Computed values

According to LAK, Ag5 Mg4 Zr1 (space group #123) has a density of states within about 0.2 eV of the Fermi energy of 0.463 states/eV per atom. At the MGGAC level, As (space group #166) shows a density of states within about 0.2 eV of the Fermi energy of 0.093 states/eV per atom. At the GGA-PBEsol level, Pt4 Ru5 (space group #139) (under uniaxial strain of +2% in the [110] direction) shows a density of states within about 0.2 eV of the Fermi energy of 0.879 states/eV per atom, a strain energy of 6.435 meV per atom and a uniaxial stress σ (positive in tension) of 7.319 GPa. At the HSE06 level, Au1 Fe2 Y3 (space group #123) shows a density of states within about 0.2 eV of the Fermi energy of 0.510 states/eV per atom, a spin polarisation near the Fermi level of 1.31 % and a largest on-site spin moment of 3.529 μB. At the GGA-PBEsol level, Ga1 Y1 Zn1 (space group #44) shows a density of states within about 0.2 eV of the Fermi energy of 0.632 states/eV per atom and an energy relative to the P63/mmc phase of 5.86 meV per atom. At the r²SCAN level, Ni7 Sn1 (space group #187) shows a density of states within about 0.2 eV of the Fermi energy of 1.327 states/eV per atom, a spin polarisation near the Fermi level of -72.59 % and a largest on-site spin moment of 0.850 μB. At the r2SCAN+SOC level, Co1 Mn1 Se2 (space group #115) shows a density of states within about 0.2 eV of the Fermi energy of 0.763 states/eV per atom, a largest on-site spin moment of 3.699 μB and a maximum magnitude of the site-projected orbital moment of 0.100 μB. According to MVS, In2 V3 (space group #166) (at 2 gigapascals) has a density of states within about 0.2 eV of the Fermi energy of 0.787 states/eV per atom. According to r²SCAN, Ag3 Au1 Ba3 In2 (space group #8) (biaxial ε$_∥$ = -0.5%, (100) plane) has a density of states within about 0.2 eV of the Fermi energy of 0.642 states/eV per atom, a strain energy of 0.376 meV per atom and an avg. in-plane stress (+ = tension) of -0.304 GPa. According to LDA, F6 Hg1 Ir1 (space group #148) has a density of states within about 0.2 eV of the Fermi energy of 0.822 states/eV per atom. At the r2SCAN+D3(BJ) level, As4 Ga1 In3 (space group #139) (at 1 gigapascals) shows a density of states within about 0.2 eV of the Fermi energy of 0.528 states/eV per atom. At the r²SCAN level, Ge2 Nb2 Ti1 (space group #127) (with the lattice vectors of TiNb$_2$Si$_2$) shows a density of states within about 0.2 eV of the Fermi energy of 0.284 states/eV per atom. At the GGA-PBEsol level, Cu1 Rh8 (space group #139) (+1.5% [001]/[100] shear strain) shows a density of states within about 0.2 eV of the Fermi energy of 1.669 states/eV per atom, a strain energy of 1.550 meV per atom and a τ$_{shear}$ of 2.456 GPa. According to revTPSS, Mg2LaAs2 (space group P-3m1) (+4.5% biaxial strain in the (0001) plane) has a density of states within about 0.2 eV of the Fermi energy of 0.434 states/eV per atom. According to LDA, Cu2 In2 Ni1 Pd1 Zr2 (space group #115) has a density of states within about 0.2 eV of the Fermi energy of 0.424 states/eV per atom. At the r²SCAN level, kotulskite (PdTe) (+3.38% [0001]/[1$\bar{1}$00] shear strain) shows a density of states within about 0.2 eV of the Fermi energy of 0.499 states/eV per atom, an average band velocity magnitude at E$_F$ of 5.894 10⁵ m/s, a strain energy of 1.271 meV per atom and a τ$_{shear}$ of 0.544 GPa. According to GGA-PBEsol, Al1 As1 In2 Sb2 (space group #22) (with the lattice vectors of In$_2$AlPSb$_2$) has a density of states within about 0.2 eV of the Fermi energy of 0.396 states/eV per atom. At the HSE06 level, CrB-type MoB (under uniaxial strain of +1.6% in the [010] direction) (remark: doubtful: the k-mesh, or the interpolation on it, may be too coarse) shows a density of states within about 0.2 eV of the Fermi energy of 0.358 states/eV per atom and an average band velocity magnitude at E$_F$ of 7.169 10⁵ m/s. At the GGA-PBEsol level, VO2 (space group C2/m) shows a density of states within about 0.2 eV of the Fermi energy of 0.419 states/eV per atom, a spin polarisation near the Fermi level of 94.62 %, a G$_{VRH}$ of 69.75 GPa, a Young's modulus (Voigt–Reuss–Hill average) of 182.6 GPa, a largest on-site spin moment of 1.084 μB and a Hill-averaged Poisson ratio of 0.309. According to rev-vdW-DF2, Pb2 Se6 Te1 (space group #12) has a density of states within about 0.2 eV of the Fermi energy of 0.282 states/eV per atom. At the TM level, Cu2 Lu1 Si1 (space group #63) (biaxial ε$_∥$ = +1%, (100) plane) shows a density of states within about 0.2 eV of the Fermi energy of 0.395 states/eV per atom. At the vdW-DF3-opt2 level, S1 Ti1 (space group #187) (at 4 gigapascals) shows a density of states within about 0.2 eV of the Fermi energy of 0.181 states/eV per atom and an average band velocity magnitude at E$_F$ of 2.247 10⁵ m/s. At the GGA-PBEsol level, Ga3 Ir7 (space group #12) shows a density of states within about 0.2 eV of the Fermi energy of 0.998 states/eV per atom. At the r2SCAN+D3(BJ) level, Ge3SSe5 (space group P31m) (on the lattice of Pt3SSe5) shows a density of states within about 0.2 eV of the Fermi energy of 0.217 states/eV per atom, a G$_{VRH}$ of 18.72 GPa, a Young's modulus (Voigt–Reuss–Hill average) of 50.83 GPa, a C$_{11}$ of 117.4 GPa, a C$_{12}$ of 48.41 GPa and a C$_{13}$ of 54.79 GPa.